Calculated properties

r2SCAN+rVV10 run on β-Si3N4(0001) (surface coverage per nm²: 6.0 Cl, 6.0 NH), reaction HfCl4 → HfCl4 (which only trades Cl with the surface, and is left with no bond to it), 1.50 nm² cell (remark: a product has no bond to the surface, and might desorb) finished: length of the new Cl-Si bond in the product = 2.08 Å